Simulation summary

[HSE06 hybrid DFT] Ba6PtAs2 (space group C2/m), (010) surface, 9.2 Å film: density of states within about 0.2 eV of the Fermi level = 0.519 states/eV per atom
[r2SCAN meta-GGA] Al5 Ga4 Zn1 (space group P-1, triclinic), Si_Ga defect (site 2 of 2), 1 in 20: density of states within about 0.4 eV of the Fermi level = 0.339 states/eV per atom
[r²SCAN+SOC] Al3 Hf3 Pd1 Rh2 (space group P31m, trigonal): density of states within about 0.4 eV of the Fermi level = 0.439 states/eV per atom
[HSE06 hybrid DFT] SrRuCuO5 (space group C2/c), neutral Ru-on-Cu antisite, 32-atom cell: density of states within about 0.4 eV of the Fermi level = 0.379 states/eV per atom
[r2SCAN meta-GGA] Pt3AgCu8 (space group C2/m), (001) surface, 12.8 Å film (remark: doubtful): density of states within about 0.2 eV of the Fermi level = 0.340 states/eV per atom
[DFT (PBEsol)] Al3 Co2 Ti3 (space group P-62m, hexagonal): bulk modulus = 148 GPa
[MACE-MPA-0 (machine-learned potential)] Ga1 Mn2 Mo1 (space group Fm-3m, cubic): formation energy = -0.15 eV per atom
[r2SCAN meta-GGA] O2 Zn1 (space group Pa-3, cubic), Cu_Zn defect, 1 in 16: net spin moment of the cell = 1 μB, largest spin moment on one atom = 0.598 μB
[r2SCAN meta-GGA] Ta1 Te4 (space group C2/c, monoclinic), Mn_Ta defect, 1 in 6 (remark: doubtful: it includes the strain energy of another functional's geometry): substitution energy = 1.11 eV
[PET-MAD-S 1.6+D3(BJ) (machine-learned potential)] (110) Cu2 Ge1 Hg1 S2 Se2 surface (space group Fmm2, orthorhombic), 5.6 Å film: surface energy = 0.56 J/m²
[DFT (PBEsol)] Al3 Ga2 In1 P6 (space group P1, triclinic), B_Ga defect, 1 in 6: substitution energy = 1.04 eV
[r2SCAN meta-GGA] V3Pd4 (space group P6/mmm), neutral Pd-on-V antisite, 28-atom cell, Pd-rich: formation energy = -0.13 eV
[HSEsol] Ga4 S1 Se1 Te2, atomically thin sheet: theoretical widest gap near the Fermi level = 2.232 eV, theoretical gap between filled and empty levels = 2.232 eV
[r²SCAN+rVV10] As3 Fe2 Ge5 P5 Si3 (space group P1, triclinic): theoretical band gap = 1.11 eV
[LAK] Fe1 Nb4 P1 (space group P4/mcc, tetragonal): density of states within about 0.4 eV of the Fermi level = 0.830 states/eV per atom
[rVV10] Bi1 I1 Mg1 Sr1 (space group R-3m, rhombohedral) (remark: without LO-TO splitting): highest zone-center phonon frequency = 230 cm⁻¹
[DFT (PBEsol)] Ca3IrAl3Si2 (space group P-62m), (10-10) surface, 5.9 Å film: density of states within about 0.2 eV of the Fermi level = 1.221 states/eV per atom
[HSE06 hybrid DFT] (001) Ba1 Sn2 Te3 surface (space group C2/c, monoclinic), 8.7 Å film: electron affinity = 3.25 eV
[HSE06 hybrid DFT] Ga5 Ni1 Pd1 Sr1 (space group Imm2, orthorhombic) (remark: doubtful: it includes the strain energy of another functional's geometry): formation energy = -0.55 eV per atom
[r2SCAN meta-GGA] (10-10) As2 Cu1 Zr6 surface (space group P-62m, hexagonal), 6.4 Å film: mean distance to the nearest neighbour = 2.717 Å, distance between the film's outermost nuclei = 4.768 Å, shortest distance between two atoms = 2.642 Å
[HSE06 hybrid DFT] Ag4 Al3 (space group P1, triclinic), neutral V_Ag defect (site 4 of 4), 28-atom cell, Al-rich (remark: doubtful: it includes the strain energy of another functional's geometry): formation energy = 0.60 eV
[HISS] SrCO3 (space group Ama2), (110) surface, 5.4 Å film (remark: doubtful: it includes the strain energy of another functional's geometry): surface energy = 0.45 J/m²
[OFR2] Pt7 Ru5 (space group Cm, monoclinic), neutral C_i defect, 36-atom cell: density of states within about 0.4 eV of the Fermi level = 1.024 states/eV per atom
[r²SCAN+SOC] (110) Al1 Rb1 S2 surface (space group Ama2, orthorhombic), 7.8 Å film (remark: doubtful: it includes the strain energy of another functional's geometry): surface energy = 0.59 J/m²